Calculations on Mo2CrPd8 (C2/m) with r2SCAN meta-GGA yield a shortest Mo–Mo bond length of 2.64 angstrom, a shortest Mo–Pd bond length of 2.69 angstrom, a shortest Pd–Pd bond length of 2.73 angstrom and a shortest Cr–Pd bond length of 2.75 angstrom. With r2SCAN+rVV10, we obtain for RbLaVS4 (P-1) a shortest V–S bond length of 2.17 angstrom, a shortest La–S bond length of 2.93 angstrom and a shortest Rb–S bond length of 3.34 angstrom. Calculations on intermetallic Ni4PdIn (F-43m) with r2SCAN meta-GGA yield a shortest Ni–Ni bond length of 2.37 angstrom, a shortest Ni–In bond length of 2.79 angstrom and a shortest Ni–Pd bond length of 2.79 angstrom. Calculations on intermetallic Sr2Au (Pnma) with r2SCAN meta-GGA yield a shortest Sr–Au bond length of 3.23 angstrom. With r2SCAN+U, we obtain for CsCaPuF6 (Imma) a shortest Ca–F bond length of 2.17 angstrom, a shortest Pu–F bond length of 2.27 angstrom and a shortest Cs–F bond length of 2.85 angstrom. With r2SCAN meta-GGA, we obtain for lanthanum titanium tantalum oxide (LaTiTaO6) (Pna2_1) a shortest Ti–O bond length of 1.86 angstrom, a shortest Ta–O bond length of 1.89 angstrom and a shortest La–O bond length of 2.47 angstrom. With r2SCAN+U, we obtain for CoGeO3 (R-3) a shortest Ge–O bond length of 1.87 angstrom and a shortest Co–O bond length of 2.02 angstrom. With r2SCAN meta-GGA, we obtain for intermetallic La2Zn3InGa4 (P-4m2) a shortest Zn–Ga bond length of 2.44 angstrom, a shortest In–Ga bond length of 2.70 angstrom and a shortest La–Ga bond length of 3.30 angstrom. Calculations on CrPaSe4 (C2/c) with r2SCAN meta-GGA yield a shortest Cr–Se bond length of 2.52 angstrom and a shortest Pa–Se bond length of 2.75 angstrom. With r2SCAN meta-GGA, we obtain for EuHg5 (Cmmm) a shortest Hg–Hg bond length of 3.19 angstrom and a shortest Eu–Hg bond length of 3.31 angstrom. Calculations on intermetallic SrPdPt (Imma) with r2SCAN meta-GGA yield a shortest Pt–Pt bond length of 2.75 angstrom, a shortest Pd–Pt bond length of 2.77 angstrom and a shortest Sr–Pd bond length of 3.23 angstrom. With r2SCAN meta-GGA, we obtain for zirconium cobalt germanide (Zr2CoGe) (Pmn2_1) a shortest Co–Ge bond length of 2.51 angstrom and a shortest Zr–Co bond length of 2.65 angstrom.